First-principles data

Compound & Case & Theory & Remark & Activation energy from the adsorbed reactant [eV] \\
\hline
CH$_{3}$CH$_{2}$I* dissociation to C$_{2}$H$_{5}$* and I* on the Rh(111) surface at a Cp precoverage of 1.9 nm⁻² & 1.57 nm² cell & RPBE//rev-vdW-DF2 & the reactant is unbound in this method, so this means little & 0.53 \\
reaction MoH2(cyclo[CCHCHCHCH])(Cp)* → MoH2(Cp)* + cyclo[CCHCHCHCH]* on Mo/Si-terminated tetragonal MoSi2(110) & - & optB88-vdW//rev-vdW-DF2 & the same calculation in rev-vdW-DF2 missed its lab check; an adsorbate's ring lies on the surface, and has nearly left its metal & 1.59 \\
decomposition of *Mo(CH$_{2}$CHCH$_{2}$)$_{4}$ to *Mo(CH$_{2}$CHCH$_{2}$)$_{3}$ and *CH$_{2}$CHCH$_{2}$ on NH-modified Mo(110) (NH coverage 9.1 nm⁻²) & 1.75 nm² cell & rev-vdW-DF2 & this method missed its lab check on clean surfaces' barriers; the layer rearranges into a higher form than its reference, and a lower one may exist; the layer has a lower arrangement that the search missed & 0.63 \\
reaction AlH3(N(CH3)3)* → AlH3* + N(CH3)3* on Al-terminated RuAl(100) precovered with 13.0 F per nm² & 1.07 nm² cell & RPBE//rev-vdW-DF2 & the layer rearranges into a higher form than its reference, and a lower one may exist; an adsorbed state may be short-lived; the surface itself rearranges; only an estimate, as no saddle converged & 1.27 \\
the reaction CH3CH2I* → CH2CH2I* + H* on Ru(0001) precovered with 0.6 cymene per nm² & 1.59 nm² cell, cymene: p-cymene & RPBE//rev-vdW-DF2 & the saddle is mainly another motion than the bond's breaking; a reactant or product has no intact minimum; further bonds break past the saddle & 0.20 \\
NO_ads → N_ads + O_ads on NiAl(100), Al-terminated & - & optB88-vdW//rev-vdW-DF2 & the same calculation in rev-vdW-DF2 missed its lab check & 0.01 \\
dissociation of adsorbed SiBr$_{2}$N(CH$_{3}$)$_{2}$ into adsorbed N(CH$_{3}$)$_{2}$ and SiBr$_{2}$ on the Si-terminated Mo$_{5}$Si$_{3}$(110) surface & - & r2SCAN+rVV10//rev-vdW-DF2 & the same calculation in rev-vdW-DF2 missed its lab check & 0.62 \\
reaction Ir(MeCp)(chd)* → Ir(MeCp)* + chd* on Ir(211) precovered with 1.6 (MeCp) per nm² & 1.82 nm² cell, chd: 1,3-cyclohexadiene & rev-vdW-DF2 & this method missed its lab check on clean surfaces' barriers; an adsorbate's ring lies on the surface, and has nearly left its metal & 1.28 \\
reaction Al(N(CH3)2)(hfac)* → Al(hfac)* + N(CH3)2* on Al/Cu-terminated η2-CuAl(001) (axes b < c < a) & hfac: hexafluoroacetylacetonate & RPBE//rev-vdW-DF2 & the saddle has no imaginary mode on a rigid slab & 1.10 \\
reaction Ni(iPr-amd)2* → Ni(CH3CH(CH3)NC(CH2)NCH(CH3)CH3)(iPr-amd)* + H* on Ni/Si-terminated NiSi(111) precovered with 1.3 N(CH3)2 per nm² & 1.54 nm² cell, iPr-amd: N,N'-diisopropylacetamidinate & optB88-vdW//rev-vdW-DF2 & the same calculation in rev-vdW-DF2 missed its lab check on clean surfaces' barriers; the layer rearranges into a higher form than its reference, and a lower one may exist & 1.17 \\
the reaction N2* → 2 N* on Si-terminated NbSi2(10-12) precovered with 15.6 Si per nm² & 1.53 nm² cell & r2SCAN+rVV10//rev-vdW-DF2 & the same calculation in rev-vdW-DF2 missed its lab check on clean surfaces' barriers; the surface itself rearranges; the layer rearranges into a lower form than its reference; an adsorbed state may be short-lived; the layer has a lower arrangement that the search missed; the barrier may be far too high, as the path may not begin at the reactant's lowest pose; the layer is metastable & 1.22 \\
elementary step AlH(CH$_{3}$)$_{2}$* → AlH(CH$_{3}$)* + CH$_{3}$* on the Al-terminated θ-CuAl$_{2}$(001) slab bearing 2.2 OCH(CH3)CH2N(CH3)2 groups per nm² & 1.83 nm² cell, dmap: 1-dimethylamino-2-propoxide & r2SCAN+rVV10//rev-vdW-DF2 & the same calculation in rev-vdW-DF2 missed its lab check on clean surfaces' barriers; the layer rearranges into a higher form than its reference, and a lower one may exist; the surface itself rearranges & 0.77 \\